Simulation summary

## rock-salt NaF
MS2 results
ωTO(Γ): 250 cm⁻¹
measured: zone-centre TO phonon = 245 cm⁻¹ (rock-salt, far-IR reflectance)

## 3C-SiC in F4̄3m, #216
PET-OMat, harmonic, on a structure that the potential relaxed and DFT didn't results
ωTO(Γ): 777 cm⁻¹
measured: zone-centre TO phonon = 796 cm⁻¹ (3C, bulk value)

## AlSb in F-43m
r2SCAN+rVV10 results
ωTO(Γ): 317 cm⁻¹
measured: zone-centre TO phonon = 39.5 meV (single crystal, 300 K, p-type, infrared reflectivity)

## perovskite CuKF₃ in I4/mcm, #140
r2SCAN meta-GGA results
remark: the highest polar mode's
ωTO(Γ): 492 cm⁻¹

## rock-salt LiCl in Fm3̄m, #225
optB86b-vdW results
ωTO(Γ): 204 cm⁻¹
measured: zone-centre TO phonon = 191 cm⁻¹ (infrared reflectivity oscillator fit)

## zinc-blende GaN in F4̄3m, #216
BLYP results
ωTO(Γ): 498 cm⁻¹
measured: zone-centre TO phonon = 555 cm⁻¹ (zincblende, 298 K, Raman)

## GaAs
BEEF-vdW results
ωTO(Γ): 246 cm⁻¹
measured: zone-centre TO phonon = 268.2 cm⁻¹ (zincblende, 296 K, infrared reflection or Raman)

## K3SbS4 in Cmc21
GGA-PBE results
remark: the highest polar mode's
ωTO(Γ): 358 cm⁻¹

## zinc-blende MnS
r2SCAN+D3 results
ωTO(Γ): 295 cm⁻¹

## BN in F-43m
PBE0 results
ωTO(Γ): 1082 cm⁻¹
measured: zone-centre TO phonon = 1056 cm⁻¹ (cubic, polycrystal, 300 K, Raman)

## orthorhombic Sb2Se3 in Pnma
GGA-PBEsol results
remark: the highest polar mode's
ωTO(Γ): 215 cm⁻¹

## rock-salt EuTe
rVV10 results
ωTO(Γ): 114 cm⁻¹
measured: zone-centre TO phonon = 102.3 cm⁻¹ (IR measurements)

## pyrope garnet Al₂Mg₃Si₃O₁₂
RPBE results
remark: the highest polar mode's
ωTO(Γ): 911 cm⁻¹

## NiO in Fm-3m
vdW-DF-cx results
ωTO(Γ): 364 cm⁻¹
measured: zone-centre TO phonon = 401 cm⁻¹ (NaCl type)

## cubic diamond (C)
r2SCAN+D4 results
ωTO(Γ): 1330 cm⁻¹
longitudinal-optical (LO) phonon frequency at the Brillouin zone center: 1330 cm⁻¹
measured: zone-centre TO phonon = 1333 cm⁻¹ (diamond, single crystal, Raman spectroscopy), zone-centre LO phonon = 1332 cm⁻¹ (diamond)

## double perovskite FeNaCs₂Cl₆ in Fm3̄m, #225
HSEsol results
remark: the highest polar mode's
ωTO(Γ): 262 cm⁻¹

## altaite (PbTe)
r2SCAN+D3 results
ωTO(Γ): 32.0 cm⁻¹
measured: zone-centre TO phonon = 32 cm⁻¹

## rutile RuO₂
HSEsol results
remark: the highest polar mode's
ωTO(Γ): 667 cm⁻¹

## fluorite CdF₂ in Fm3̄m, #225
revPBE results
ωTO(Γ): 174 cm⁻¹
measured: zone-centre TO phonon = 202 cm⁻¹ (fluorite, infrared-active F1u mode)

## rock-salt RbF in Fm-3m
revPBE results
ωTO(Γ): 110 cm⁻¹
measured: zone-centre TO phonon = 156 cm⁻¹ (infrared reflectivity oscillator fit)

## calomel (HgCl)
GGA-PBEsol results
remark: the highest polar mode's
ωTO(Γ): 234 cm⁻¹

## rock-salt AgF in Fm3̄m, #225
r2SCAN meta-GGA results
ωTO(Γ): 192 cm⁻¹
measured: zone-centre TO phonon = 176 cm⁻¹ (low temperature)

## cubic SrCl₂
AM05 results
ωTO(Γ): 129 cm⁻¹
measured: zone-centre TO phonon = 138 cm⁻¹ (fluorite, single crystal, 300 K, infrared reflectivity)

## CaO
PET-OMat, harmonic, on a structure that the potential relaxed and DFT didn't results
ωTO(Γ): 256 cm⁻¹
measured: zone-centre TO phonon = 286 cm⁻¹ (cubic, infrared reflectance)